Computed values

Within DFT-HSE06, a substitutional Ag impurity at the Ga site (Ag_Ga) in GaN (charge +1, spin 3/2, about C3v symmetry, nucleus: N with 3 Ga at 1.95 to 1.96 Å and 1 Ag at 2.14 Å, 2.14 Å from the atom with the most spin, mean of 4 alike) is found to have an a_iso(¹⁴N) of 8.20 MHz, an axial part b of the ¹⁴N hyperfine interaction (A∥ = a_iso + 2b) of 7.46 MHz, a ¹⁴N nuclear quadrupole coupling constant of 2.91 MHz, a η of 0.01, a local spin population from Voronoi analysis of 0.514 electrons and a s-orbital spin population in the atom's PAW sphere of 0.015 electrons. Within r2SCAN on HSE06 geometries, the Hf-vacancy pair (Hf_Al–Vac_N) in AlN (charge 0, spin 1, about Cs symmetry, nucleus: N with 4 Al at 1.87 to 1.91 Å, 3.57 Å from the atom with the most spin, mean of 2 alike) (remark: in a test radical the isotropic part was over 25% off the all-electron value) is found to have an a_iso(¹⁴N) of 11.1 MHz and an axial part b of the ¹⁴N hyperfine interaction (A∥ = a_iso + 2b) of 1.38 MHz. Within DD-PBE0 on HSE06 geometries, C on B's site next to O on N's site in BN in F-43m (charge -1, spin 1/2, about Cs symmetry, nucleus: N with 3 B at 1.48 to 1.49 Å, 2.32 Å from the atom with the most spin) is found to have an a_iso(¹⁴N) of 31.6 MHz, an axial part b of the ¹⁴N hyperfine interaction (A∥ = a_iso + 2b) of 4.60 MHz, a ¹⁴N nuclear quadrupole coupling constant of -2.62 MHz and a local spin population from Voronoi analysis of 0.080 electrons. Within PBEsol on HSE06 geometries, a substitutional Ag impurity at the Si site (Ag_Si) in beta-Si3N4 in P6_3/m (charge -1, spin 1, about Cs symmetry, nucleus: N with 3 Si at 1.72 to 1.74 Å, 4.62 Å from the atom with the most spin) is found to have an a_iso(¹⁴N) of 3.26 MHz, an axial part b of the ¹⁴N hyperfine interaction (A∥ = a_iso + 2b) of 1.37 MHz, a ¹⁴N nuclear quadrupole coupling constant of -1.90 MHz and a local spin population from Voronoi analysis of 0.052 electrons.